{"formula": "gaseous HfCl(OH)2", "case": "name: chlorodihydroxohafnium", "xc": "binary-encounter-Bethe (BEB) theory on G0W0 levels//ωB97X-D3(BJ)", "remark": "not checked against measurements", "total cross section for ionization by electron impact at 50 eV [Å²]": 11.8, "total cross section for ionization by electron impact at 70 eV [Å²]": 12.4, "total cross section for ionization by electron impact at 100 eV [Å²]": 12.1, "total cross section for ionization by electron impact at 200 eV [Å²]": 9.74, "total cross section for ionization by electron impact at 500 eV [Å²]": 5.80, "total cross section for ionization by electron impact at 1000 eV [Å²]": 3.53}
{"formula": "gaseous Rh(C2H4)", "case": "name: (ethylene)rhodium", "xc": "binary-encounter-Bethe (BEB) theory on G0W0 levels//ωB97X-D3(BJ)", "remark": "not checked against measurements", "total cross section for ionization by electron impact at 50 eV [Å²]": 14.5, "total cross section for ionization by electron impact at 70 eV [Å²]": 15.0, "total cross section for ionization by electron impact at 100 eV [Å²]": 14.4, "total cross section for ionization by electron impact at 200 eV [Å²]": 11.4, "total cross section for ionization by electron impact at 500 eV [Å²]": 6.71, "total cross section for ionization by electron impact at 1000 eV [Å²]": 4.07}
{"formula": "gaseous Ta(NMe2)5", "case": "name: pentakis(dimethylamido)tantalum (PDMAT)", "xc": "binary-encounter-Bethe (BEB) theory on G0W0 levels//ωB97X-D3(BJ)", "remark": "not checked against measurements", "total cross section for ionization by electron impact at 50 eV [Å²]": 48.8, "total cross section for ionization by electron impact at 70 eV [Å²]": 51.2, "total cross section for ionization by electron impact at 100 eV [Å²]": 49.5, "total cross section for ionization by electron impact at 200 eV [Å²]": 38.9, "total cross section for ionization by electron impact at 500 eV [Å²]": 22.7, "total cross section for ionization by electron impact at 1000 eV [Å²]": 13.7}
{"formula": "gaseous Hf(NMe2)2(OiPr)", "case": "name: bis(dimethylamido)(isopropoxo)hafnium", "xc": "binary-encounter-Bethe (BEB) theory on G0W0 levels//ωB97X-D3(BJ)", "remark": "not checked against measurements", "total cross section for ionization by electron impact at 50 eV [Å²]": 32.4, "total cross section for ionization by electron impact at 70 eV [Å²]": 34.0, "total cross section for ionization by electron impact at 100 eV [Å²]": 32.9, "total cross section for ionization by electron impact at 200 eV [Å²]": 26.0, "total cross section for ionization by electron impact at 500 eV [Å²]": 15.2, "total cross section for ionization by electron impact at 1000 eV [Å²]": 9.18}
{"formula": "gaseous LuF", "case": "name: lutetium monofluoride", "xc": "binary-encounter-Bethe (BEB) theory on G0W0 levels//ωB97X-D3(BJ)", "remark": "not checked against measurements", "total cross section for ionization by electron impact at 50 eV [Å²]": 6.09, "total cross section for ionization by electron impact at 70 eV [Å²]": 6.34, "total cross section for ionization by electron impact at 100 eV [Å²]": 6.26, "total cross section for ionization by electron impact at 200 eV [Å²]": 5.41, "total cross section for ionization by electron impact at 500 eV [Å²]": 3.74, "total cross section for ionization by electron impact at 1000 eV [Å²]": 2.57}
{"formula": "gaseous Pt(PMe3)", "case": "name: (trimethylphosphine)platinum", "xc": "binary-encounter-Bethe (BEB) theory on G0W0 levels//ωB97X-D3(BJ)", "remark": "not checked against measurements", "total cross section for ionization by electron impact at 50 eV [Å²]": 23.4, "total cross section for ionization by electron impact at 70 eV [Å²]": 23.9, "total cross section for ionization by electron impact at 100 eV [Å²]": 22.8, "total cross section for ionization by electron impact at 200 eV [Å²]": 17.6, "total cross section for ionization by electron impact at 500 eV [Å²]": 10.2, "total cross section for ionization by electron impact at 1000 eV [Å²]": 6.11}
{"formula": "gaseous Mg(OMe)", "case": "name: methoxomagnesium", "xc": "binary-encounter-Bethe (BEB) theory on G0W0 levels//ωB97X-D3(BJ)", "remark": "not checked against measurements", "total cross section for ionization by electron impact at 50 eV [Å²]": 8.37, "total cross section for ionization by electron impact at 70 eV [Å²]": 8.52, "total cross section for ionization by electron impact at 100 eV [Å²]": 8.08, "total cross section for ionization by electron impact at 200 eV [Å²]": 6.24, "total cross section for ionization by electron impact at 500 eV [Å²]": 3.61, "total cross section for ionization by electron impact at 1000 eV [Å²]": 2.18}
{"formula": "gaseous Re(O)Me", "case": "name: methyloxorhenium", "xc": "binary-encounter-Bethe (BEB) theory on G0W0 levels//ωB97X-D3(BJ)", "remark": "not checked against measurements", "total cross section for ionization by electron impact at 50 eV [Å²]": 10.5, "total cross section for ionization by electron impact at 70 eV [Å²]": 11.0, "total cross section for ionization by electron impact at 100 eV [Å²]": 10.7, "total cross section for ionization by electron impact at 200 eV [Å²]": 8.52, "total cross section for ionization by electron impact at 500 eV [Å²]": 5.05, "total cross section for ionization by electron impact at 1000 eV [Å²]": 3.07}
{"formula": "gaseous Ga(iPr)2", "case": "name: diisopropylgallium", "xc": "binary-encounter-Bethe (BEB) theory on G0W0 levels//ωB97X-D3(BJ)", "remark": "not checked against measurements", "total cross section for ionization by electron impact at 50 eV [Å²]": 21.0, "total cross section for ionization by electron impact at 70 eV [Å²]": 21.9, "total cross section for ionization by electron impact at 100 eV [Å²]": 21.1, "total cross section for ionization by electron impact at 200 eV [Å²]": 16.7, "total cross section for ionization by electron impact at 500 eV [Å²]": 9.92, "total cross section for ionization by electron impact at 1000 eV [Å²]": 6.09}
{"formula": "gaseous Fe(CO)4(OH2)", "case": "name: aquatetracarbonyliron", "xc": "binary-encounter-Bethe (BEB) theory on G0W0 levels//ωB97X-D3(BJ)", "remark": "not checked against measurements", "total cross section for ionization by electron impact at 50 eV [Å²]": 16.4, "total cross section for ionization by electron impact at 70 eV [Å²]": 18.4, "total cross section for ionization by electron impact at 100 eV [Å²]": 19.0, "total cross section for ionization by electron impact at 200 eV [Å²]": 16.7, "total cross section for ionization by electron impact at 500 eV [Å²]": 10.7, "total cross section for ionization by electron impact at 1000 eV [Å²]": 6.72}
{"formula": "gaseous Ir(acac)", "case": "name: (acetylacetonato)iridium", "xc": "binary-encounter-Bethe (BEB) theory on G0W0 levels//ωB97X-D3(BJ)", "remark": "not checked against measurements", "total cross section for ionization by electron impact at 50 eV [Å²]": 24.5, "total cross section for ionization by electron impact at 70 eV [Å²]": 25.6, "total cross section for ionization by electron impact at 100 eV [Å²]": 24.8, "total cross section for ionization by electron impact at 200 eV [Å²]": 19.8, "total cross section for ionization by electron impact at 500 eV [Å²]": 11.7, "total cross section for ionization by electron impact at 1000 eV [Å²]": 7.13}
{"formula": "gaseous Ru(CO)3(OH2)", "case": "name: aquatricarbonylruthenium", "xc": "binary-encounter-Bethe (BEB) theory on G0W0 levels//ωB97X-D3(BJ)", "remark": "not checked against measurements", "total cross section for ionization by electron impact at 50 eV [Å²]": 17.2, "total cross section for ionization by electron impact at 70 eV [Å²]": 18.7, "total cross section for ionization by electron impact at 100 eV [Å²]": 18.7, "total cross section for ionization by electron impact at 200 eV [Å²]": 15.6, "total cross section for ionization by electron impact at 500 eV [Å²]": 9.58, "total cross section for ionization by electron impact at 1000 eV [Å²]": 5.92}
{"formula": "gaseous WF(NH2)", "case": "name: amidofluorotungsten", "xc": "binary-encounter-Bethe (BEB) theory on G0W0 levels//ωB97X-D3(BJ)", "remark": "not checked against measurements; a ground state's spin is unsure", "total cross section for ionization by electron impact at 50 eV [Å²]": 9.81, "total cross section for ionization by electron impact at 70 eV [Å²]": 10.2, "total cross section for ionization by electron impact at 100 eV [Å²]": 9.92, "total cross section for ionization by electron impact at 200 eV [Å²]": 7.99, "total cross section for ionization by electron impact at 500 eV [Å²]": 4.79, "total cross section for ionization by electron impact at 1000 eV [Å²]": 2.94}
{"formula": "gaseous Ir(CO)4", "case": "name: tetracarbonyliridium", "xc": "binary-encounter-Bethe (BEB) theory on G0W0 levels//ωB97X-D3(BJ)", "remark": "not checked against measurements", "total cross section for ionization by electron impact at 50 eV [Å²]": 16.3, "total cross section for ionization by electron impact at 70 eV [Å²]": 17.8, "total cross section for ionization by electron impact at 100 eV [Å²]": 17.9, "total cross section for ionization by electron impact at 200 eV [Å²]": 15.1, "total cross section for ionization by electron impact at 500 eV [Å²]": 9.30, "total cross section for ionization by electron impact at 1000 eV [Å²]": 5.76}
{"formula": "gaseous Hf(NEt2)2", "case": "name: bis(diethylamido)hafnium", "xc": "binary-encounter-Bethe (BEB) theory on G0W0 levels//ωB97X-D3(BJ)", "remark": "not checked against measurements", "total cross section for ionization by electron impact at 50 eV [Å²]": 34.5, "total cross section for ionization by electron impact at 70 eV [Å²]": 35.7, "total cross section for ionization by electron impact at 100 eV [Å²]": 34.2, "total cross section for ionization by electron impact at 200 eV [Å²]": 26.6, "total cross section for ionization by electron impact at 500 eV [Å²]": 15.4, "total cross section for ionization by electron impact at 1000 eV [Å²]": 9.25}
{"formula": "gaseous AsH(NEtMe)2", "case": "name: bis(ethylmethylamino)arsine", "xc": "binary-encounter-Bethe (BEB) theory on G0W0 levels//ωB97X-D3(BJ)", "remark": "not checked against measurements", "total cross section for ionization by electron impact at 50 eV [Å²]": 26.4, "total cross section for ionization by electron impact at 70 eV [Å²]": 27.7, "total cross section for ionization by electron impact at 100 eV [Å²]": 26.7, "total cross section for ionization by electron impact at 200 eV [Å²]": 20.8, "total cross section for ionization by electron impact at 500 eV [Å²]": 12.1, "total cross section for ionization by electron impact at 1000 eV [Å²]": 7.26}
{"formula": "gaseous SbH(NEtMe)2", "case": "name: bis(ethylmethylamido)hydridoantimony", "xc": "binary-encounter-Bethe (BEB) theory on Hartree-Fock orbitals with an ωB97M-V threshold", "remark": "not checked against measurements", "total cross section for ionization by electron impact at 50 eV [Å²]": 24.0, "total cross section for ionization by electron impact at 70 eV [Å²]": 25.3, "total cross section for ionization by electron impact at 100 eV [Å²]": 24.5, "total cross section for ionization by electron impact at 200 eV [Å²]": 19.3, "total cross section for ionization by electron impact at 500 eV [Å²]": 11.2, "total cross section for ionization by electron impact at 1000 eV [Å²]": 6.76}
{"formula": "gaseous Ag(CNMe)", "case": "name: (methyl isocyanide)silver", "xc": "binary-encounter-Bethe (BEB) theory on G0W0 levels//ωB97X-D3(BJ)", "remark": "not checked against measurements", "total cross section for ionization by electron impact at 50 eV [Å²]": 13.0, "total cross section for ionization by electron impact at 70 eV [Å²]": 13.5, "total cross section for ionization by electron impact at 100 eV [Å²]": 13.2, "total cross section for ionization by electron impact at 200 eV [Å²]": 10.7, "total cross section for ionization by electron impact at 500 eV [Å²]": 6.50, "total cross section for ionization by electron impact at 1000 eV [Å²]": 4.00}
{"formula": "gaseous IrCp(NH3)", "case": "name: ammine(cyclopentadienyl)iridium", "xc": "binary-encounter-Bethe (BEB) theory on G0W0 levels//ωB97X-D3(BJ)", "remark": "not checked against measurements", "total cross section for ionization by electron impact at 50 eV [Å²]": 26.5, "total cross section for ionization by electron impact at 70 eV [Å²]": 27.1, "total cross section for ionization by electron impact at 100 eV [Å²]": 25.8, "total cross section for ionization by electron impact at 200 eV [Å²]": 20.0, "total cross section for ionization by electron impact at 500 eV [Å²]": 11.6, "total cross section for ionization by electron impact at 1000 eV [Å²]": 6.96}
{"formula": "gaseous W(CO)4(SMe2)", "case": "name: tetracarbonyl(dimethyl sulfide)tungsten", "xc": "binary-encounter-Bethe (BEB) theory on G0W0 levels//ωB97X-D3(BJ)", "remark": "not checked against measurements", "total cross section for ionization by electron impact at 50 eV [Å²]": 27.4, "total cross section for ionization by electron impact at 70 eV [Å²]": 29.2, "total cross section for ionization by electron impact at 100 eV [Å²]": 28.7, "total cross section for ionization by electron impact at 200 eV [Å²]": 23.2, "total cross section for ionization by electron impact at 500 eV [Å²]": 13.8, "total cross section for ionization by electron impact at 1000 eV [Å²]": 8.45}
{"formula": "gaseous Mo(C6H6)(CO)2", "case": "name: (benzene)dicarbonylmolybdenum", "xc": "binary-encounter-Bethe (BEB) theory on G0W0 levels//ωB97X-D3(BJ)", "remark": "not checked against measurements", "total cross section for ionization by electron impact at 50 eV [Å²]": 26.3, "total cross section for ionization by electron impact at 70 eV [Å²]": 27.7, "total cross section for ionization by electron impact at 100 eV [Å²]": 26.9, "total cross section for ionization by electron impact at 200 eV [Å²]": 21.5, "total cross section for ionization by electron impact at 500 eV [Å²]": 12.7, "total cross section for ionization by electron impact at 1000 eV [Å²]": 7.74}
{"formula": "gaseous Nb(OMe)3", "case": "name: trimethoxoniobium", "xc": "binary-encounter-Bethe (BEB) theory on G0W0 levels//ωB97X-D3(BJ)", "remark": "not checked against measurements", "total cross section for ionization by electron impact at 50 eV [Å²]": 20.1, "total cross section for ionization by electron impact at 70 eV [Å²]": 21.2, "total cross section for ionization by electron impact at 100 eV [Å²]": 20.8, "total cross section for ionization by electron impact at 200 eV [Å²]": 16.7, "total cross section for ionization by electron impact at 500 eV [Å²]": 9.96, "total cross section for ionization by electron impact at 1000 eV [Å²]": 6.07}
{"formula": "gaseous Ni(C2H4)(CO)", "case": "name: carbonyl(ethylene)nickel", "xc": "binary-encounter-Bethe (BEB) theory on G0W0 levels//ωB97X-D3(BJ)", "remark": "not checked against measurements", "total cross section for ionization by electron impact at 50 eV [Å²]": 12.3, "total cross section for ionization by electron impact at 70 eV [Å²]": 13.4, "total cross section for ionization by electron impact at 100 eV [Å²]": 13.6, "total cross section for ionization by electron impact at 200 eV [Å²]": 11.9, "total cross section for ionization by electron impact at 500 eV [Å²]": 7.75, "total cross section for ionization by electron impact at 1000 eV [Å²]": 4.94}
{"formula": "gaseous Mg(NEt2)(OH)", "case": "name: (diethylamido)(hydroxo)magnesium", "xc": "binary-encounter-Bethe (BEB) theory on G0W0 levels//ωB97X-D3(BJ)", "remark": "not checked against measurements", "total cross section for ionization by electron impact at 50 eV [Å²]": 18.5, "total cross section for ionization by electron impact at 70 eV [Å²]": 19.5, "total cross section for ionization by electron impact at 100 eV [Å²]": 18.9, "total cross section for ionization by electron impact at 200 eV [Å²]": 14.9, "total cross section for ionization by electron impact at 500 eV [Å²]": 8.70, "total cross section for ionization by electron impact at 1000 eV [Å²]": 5.26}